| compound | symmetry | functional | thallium 6s occupation number per atom | Tl 6s-band center vs. VBM (occupied states) [eV] | thallium 6p occupation number per atom | manganese 3d occupation number per atom | Mn 3d-band center vs. VBM (occupied states) [eV] | germanium 4s occupation number per atom |
|---|---|---|---|---|---|---|---|---|
| Mn₂Tl₃GeCl₉ | P3̄m1, no. 164 | r2SCAN+U+rVV10 | 2.0 | -4.18 | 0.6 | 5.2 | -3.36 | 1.9 |